Simulation summary

1. w-AlN, B_Al–Sc_Al pair, most favourable atomic arrangement for each defect charge: r2SCAN (remark: not checked against measurements) (0/1-) defect level above the top of the valence band 4.87 eV, shift per unit pressure of the (0/-1) defect level measured from the valence band edge, ET − EV 13 meV/GPa, pressure coefficient of EC − ε(0/-1) 29 meV/GPa
2. corundum-type Ga2O3, Pt_i defect: DD-RSH-CAM (remark: a lower state may be missing; spin-orbit coupling matters here, and is left out; less sure for a partly filled d or f shell; a charge may not be stable; the host's gap may be too wide; the guest may have taken a host atom's site; this method missed its lab check) (4+/3+) defect level above the top of the valence band 3.41 eV, (4+/3+) defect level below the bottom of the conduction band 2.48 eV
3. alpha-quartz GeO2, Pd_i defect: G₀W₀@r²SCAN + r²SCAN relaxation energies (remark: a lower state may be missing; less sure for a partly filled d or f shell; the host's gap may be too narrow; not converged with the cell's size; not checked against measurements) (1+/0) defect level above the top of the valence band 4.62 eV
4. wurtzite InN in P63mc, Au on In's site: HSE06 + a hydrogenic model with r²SCAN's band mass (remark: an unsure finite-size correction; spin-orbit coupling matters here, and is left out; less sure for a partly filled d or f shell; this method missed its lab check) (2+/1+) defect level above the top of the valence band 0.66 eV, (2+/1+) defect level below the bottom of the conduction band 0.02 eV, (1+/0) defect level above the top of the valence band 0.68 eV, (1+/0) defect level below the bottom of the conduction band 0.00 eV
5. Si2CN4 in Aea2, #41, Se_N defect, substitutional site 8b, coordination number 1 with C ligands, mean bond length at the site 1.21 Å: G₀W₀@r²SCAN + r²SCAN relaxation energies (remark: the host's gap may be too narrow; not converged with the cell's size; not checked against measurements) (1+/0) defect level above the top of the valence band 3.14 eV, (0/1-) defect level above the top of the valence band 4.32 eV
6. yttrium interstitial in amorphous hydrogenated silicon, 10 at.% hydrogen, most stable site in each amorphous cell, cell-averaged: HSE06 on r²SCAN geometries (remark: not checked against measurements; a learned potential made the glass; charge or spin leaves the guest in some cells; an electronic state is unsure) (1+/0) defect level above the top of the valence band 1.05 eV
7. c-BN, C_N–Mg_B pair, most favourable atomic arrangement for each defect charge: HSE06 (remark: not checked against measurements) (0/1-) defect level above the top of the valence band 1.63 eV, shift per unit pressure of the (0/-1) defect level measured from the valence band edge, ET − EV 5 meV/GPa, pressure coefficient of EC − ε(0/-1) -2 meV/GPa
8. tetragonal SrTiO3 in I4/mcm, Cd on Ti's site, net spin 1 μB at charge +1 and 0 μB at charge 0, in a metastable form at charge 0: DD-r²SCAN (remark: depends on the cell's size; the host itself traps this carrier about as well; may include a distortion of the host itself) (1+/0) defect level above the top of the valence band 0.68 eV, (1+/0) defect level below the bottom of the conduction band 3.07 eV